Computed values

We ran MS2 on CoTiCu2 [Pmmm, orthorhombic] and found that its total magnetic moment per atom is 0.2 μB per atom.
We ran DFT (PBEsol) on Fe3Co3Si2 [R3m, rhombohedral] (under biaxial strain of -4.5% in the (0001) plane) (remark: doubtful) and found that its electronic DOS in a window of about ±0.2 eV centered on the Fermi energy is 0.566 states/eV per atom and its DOS spin polarization near EF is -22.92 %.
We ran TPSS on a 2D sheet of lead(II) oxide (in-plane εxx = εyy = +1%) and found that its energy relative to the unstrained structure is 1.149 meV/atom and its average in-plane stress (tensile positive) is 0.548 N/m.
We ran DFT-LDA on AgInBr4 [P3m1] and found that its electronic DOS in a window of about ±0.2 eV centered on the Fermi energy is 0.733 states/eV per atom.
When ordered PbSe0.5Te0.5 [P4mm, tetragonal] (-1% uniaxial deformation along [001]) is calculated with DFT-LDA, the energy relative to the unstrained structure is 0.863 meV/atom and the uniaxial normal stress (compression negative) is -0.951 GPa.
We ran DFT (PBE) on rock salt hafnium nitride [Fm-3m, cubic] and found that its electronic DOS in a window of about ±0.2 eV centered on the Fermi energy is 0.312 states/eV per atom and its Fermi-surface average of vF is 10.66 10⁵ m/s.
When Sc2GaAlO6 [R3] is calculated with r²SCAN+rVV10 (remark: doubtful), the electron effective mass is 2.63 m_e.
We ran r2SCAN meta-GGA on V4CN3 [P3m1, trigonal] (pressurized to 1.5 GPa) and found that its volume is 11 Å3/atom.